DFT results

C8H22I4N2Pb [P21/c] was studied in r2SCAN+rVV10, where its shear modulus G equals 5.3 GPa, its Young modulus equals 14.0 GPa, its Poisson ratio equals 0.31, its calculated density equals 2.97 g/cm3, its bulk modulus of elasticity equals 12.0 GPa and its universal anisotropy equals 1.6. the rubidium terbium dysprosium oxide Rb3TbDy2O6 [No. 12] was studied in r2SCAN shifted to the HSE06 gap (remark: 4f levels left out), where its direct absorption onset at α = 1 μm⁻¹ equals 5.22 eV, its theoretical absorption threshold measured from the band-gap energy equals 0.15 eV, its direct absorption onset at α = 10 μm⁻¹ equals 5.52 eV, its α_direct at λ = 589 nm equals 0.00 per μm and its ideal solar cell efficiency for a 0.5 μm thick absorber with direct absorption only equals 0.0 %. Within r²SCAN, the terbium oxide Tb2O3 [No. 12] is found to have a b-axis hole mass mh,b of 2.5 m_0, an effective mass of holes at an angle of 2° to [101] of 3.3 m_0 and a mh* (22° from c) of 7.3 m_0. Within r²SCAN, intermetallic Cr2FeNi9 [No. 123] is found to have a Cr 3d electron count per atom (filled states) of 5.2, an occupied Cr 3d band center relative to the Fermi level of -2.01 eV, a Fe 3d electron count per atom (filled states) of 6.6, an occupied Fe 3d band center relative to the Fermi level of -3.71 eV, a Ni 3d electron count per atom (filled states) of 8.8 and an occupied Ni 3d band center relative to the Fermi level of -2.29 eV.